- Ga6Sn [P4/nbm], (100) surface, 8.6 Å film: PBEsol vacuum work function 4.1 eV
- LaZnSi [P-6m2], (11-20) surface, 16.7 Å film: AM05 vacuum work function 2.9 eV
- BiAg₅Mg₄ [#123], (110) surface plane, 4.8 Å thick: HISS vacuum work function 3.8 eV
- CuNi₃ [#123], (110) surface plane, 7.0 Å thick: r²SCAN+rVV10 vacuum work function 4.9 eV